| Crystal | Space group | Functional | Remark | Result |
|---|---|---|---|---|
| GaRh2La2 | No. 64 | r²SCAN | has imaginary modes | most imaginary phonon frequency -16 cm-1; highest phonon frequency 235 cm-1 |
| BaCN2 | R-3c | r²SCAN | has imaginary modes | most imaginary phonon frequency -33 cm-1; highest phonon frequency 2090 cm-1; highest longitudinal phonon frequency at gamma 2090 cm-1 |
| WS2 | No. 187 | r²SCAN+rVV10 | has imaginary modes | most imaginary phonon frequency -10 cm-1; highest phonon frequency 442 cm-1 |
| Nb2Sr2O7 | No. 63 | r²SCAN | has imaginary modes | most imaginary phonon frequency -84 cm-1; highest phonon frequency 885 cm-1; highest longitudinal phonon frequency at gamma 859 cm-1 |
| Mo2ScAgO8 | No. 164 | r²SCAN | has imaginary modes | most imaginary phonon frequency -41 cm-1; highest phonon frequency 983 cm-1; highest longitudinal phonon frequency at gamma 981 cm-1 |
| VSnMnF6 | No. 163 | r²SCAN+U | has imaginary modes | most imaginary phonon frequency -40 cm-1; highest phonon frequency 469 cm-1 |
| Ag2BaSiSe3S | No. 8 | r²SCAN+rVV10 | has imaginary modes | most imaginary phonon frequency -13 cm-1; highest phonon frequency 521 cm-1; highest longitudinal phonon frequency at gamma 521 cm-1 |
| BiAg2SrF8 | No. 2 | r²SCAN | has imaginary modes | most imaginary phonon frequency -56 cm-1 |
| hexagonal VBaSe3 | - | r²SCAN | has imaginary modes | most imaginary phonon frequency -68 cm-1; highest phonon frequency 327 cm-1 |
| CoTi2Se4 | C2/m | r²SCAN | has imaginary modes | most imaginary phonon frequency -91 cm-1; highest phonon frequency 323 cm-1 |
| elpasolite YNaCs2Br6 | - | r²SCAN+rVV10 | has imaginary modes | most imaginary phonon frequency -13 cm-1; highest phonon frequency 237 cm-1; highest longitudinal phonon frequency at gamma 237 cm-1 |
| AuSb2S2 | No. 11 | r²SCAN+rVV10 | has imaginary modes | most imaginary phonon frequency -42 cm-1; highest phonon frequency 341 cm-1 |